formula; space group; system; functional; remark; result
4H-SiC; P63mc; As on Si's site next to B on C's site, 4H polytype, charge 0, on the C site with 4 Si at 1.89 Å and the Si site with 4 C at 1.89 to 1.90 Å; DFT (r2SCAN); -; "Bader charge of Si (mean over 3 atoms 2.4 Å from the defect's centre) 2.58 e; Bader charge of C (mean over 2 atoms 2.4 Å from the defect's centre) -2.28 e; Bader charge of C (one atom 2.5 Å from the defect's centre) -2.28 e; Bader charge of Si (one atom 3.0 Å from the defect's centre) 2.73 e; Bader charge of Si (mean over 3 atoms 3.2 Å from the defect's centre) 2.73 e; Bader charge of C (mean over 3 atoms 3.9 Å from the defect's centre) -2.73 e"
amorphous SiO2 bearing 4.1 fluorine atoms per square nanometer; -; "surface Si atom (bonded to F and 2 O, and to C of the adsorbate; 1.2 Å below the adsorbate-free surface's top heavy atom) beside reacted AlMe2Cl (split into CH3AlCl (on O) and CH3 (on Si)), coverage = 0.69/nm2"; r²SCAN on r²SCAN+rVV10 geometries; "one small patch, and a learned potential made the glass; the surface is metastable, as it has a lower form; other products may be lower"; "Bader charge of Si (ground state) 3.12 e; Bader charge of Si (with the core hole, counting its charge) 3.00 e"
β-trisilicon tetranitride; No. 176; Ge substitutional on N, q = -1, 3-fold coordinated N site, host N–Si bond lengths 1.73–1.74 Å; DFT (r2SCAN); -; "Bader charge of Si (one atom 1.9 Å from the defect's centre) 2.29 e; Bader charge of Si (one atom 2.0 Å from the defect's centre, the lower in value of 2 sorts there) 2.29 e; Bader charge of Si (one atom 2.0 Å from the defect's centre, the higher in value of 2 sorts there) 2.43 e; Bader charge of N (mean over 4 atoms 2.9 Å from the defect's centre) -2.33 e; Bader charge of Si (one atom 3.0 Å from the defect's centre) 3.08 e; Bader charge of N (mean over 2 atoms 3.0 Å from the defect's centre) -2.34 e"
zinc-blende SiGe; No. 216; pair made of a Si vacancy and a H interstitial defect, an ordered alloy, charge +1, atom: Si with 4 Ge at 2.40 to 2.44 Å, 3.8 Å from the defect; DFT (r2SCAN); leaves out electrons in basins with no nucleus; "Bader charge of Si (ground state) 0.32 e; change in the Bader charge of Si (from the perfect crystal) -0.03 e"